Calculated properties

Q: What does r²SCAN + one-dimensional multiphonon theory with HSE06 coupling give for the lithium-magnesium pair (Li_i–Mg_Si) in quartz (silica) (P3_221, trigonal) (spin state with total moment 1 μB for defect charge 0 and 0 μB for defect charge -1) (remark: the carrier changes its orbital on the way; from an extrapolated curve; other routes probably dominate; near or past the s-wave limit, so it only shows fast capture; such values missed their lab check badly, and real capture can be far faster)?
A: The direct multiphonon capture cross-section at 300 K (hole capture at charge -1) is 3.9e-14 cm².

Q: What does PBE0-D3(BJ)//ωB97X-D3(BJ) give for the gas-phase dissociative electron attachment e⁻ + Ni(Me-amd)2 → Ni(Me-amd) + Me-amd⁻ (Me-amd: N,N'-dimethylacetamidinato) (remark: not checked against measurements)?
A: The thermochemical threshold energy at 0 K is 1.99 eV.